{"compound": "lithium gallium sulfide (LiGaS2)", "space_group": "I-42d", "system": "Br-on-S substitution, 1 in every 16 substituted", "experimental value": "undoped LiGaS2 (Pna21): band gap 4.15 eV", "method": "r2SCAN", "theoretical widest band gap in the vicinity of the Fermi level [eV]": 2.707, "theoretical gap between the highest occupied and lowest unoccupied levels [eV]": 0.000}
{"compound": "Ga4AlP5", "space_group": "Imm2", "system": "neutral P vacancy (next to 2 Al and 2 Ga), supercell size: 30 atoms", "method": "PBE", "remark": "doubtful: the moment doesn't fit the electron count, so bands are partly filled on this k-mesh", "total magnetic moment per cell [μB]": 0.551, "maximum local spin moment [μB]": 0.044}
{"compound": "cadmium tin diphosphide (CdSnP2)", "space_group": "R3m", "experimental value": "CdSnP2 (I-42d): formation enthalpy -89.8 kJ/mol", "method": "MACE-MPA-0 (machine-learned potential)", "heat of formation [eV per atom]": -0.05}
{"compound": "gallia (Ga2O3)", "system": "(100) film, thickness ~12 Å, In replacing the outermost Ga atoms", "method": "LDA", "theoretical E_g [eV]": 2.04}